{"formula": "2H-aluminium nitride", "case": "defect pair of B on the Al site and Sc on the Al site (B_Al–Sc_Al), charge -1, spin 1/2, about C1 symmetry, nucleus: N with 1 B at 1.55 Å, 2 Al at 1.91 to 1.93 Å and 1 Sc at 2.11 Å, 2.11 Å from the atom with the most spin", "xc": "HSE06", "¹⁴N HFC principal value Aii (lowest in magnitude) [MHz]": 23.1, "intermediate-magnitude principal value of the ¹⁴N hyperfine tensor [MHz]": 23.5, "largest-magnitude principal component of the nitrogen-14 hyperfine interaction [MHz]": 28.4, "core spin-polarisation contribution to the ¹⁴N Fermi contact term [MHz]": -0.48}
{"formula": "wurtzite gallium mononitride", "case": "defect pair of Li on the Ga site and O on the N site (Li_Ga–O_N), charge 0, spin 1/2, about Cs symmetry, nucleus: N with 4 Ga at 1.95 to 1.96 Å, 2.99 Å from the atom with the most spin, mean of 2 alike", "xc": "HSE06", "¹⁴N HFC principal value Aii (lowest in magnitude) [MHz]": 1.41, "intermediate-magnitude principal value of the ¹⁴N hyperfine tensor [MHz]": 1.45, "largest-magnitude principal component of the nitrogen-14 hyperfine interaction [MHz]": 9.01, "core spin-polarisation contribution to the ¹⁴N Fermi contact term [MHz]": -2.42}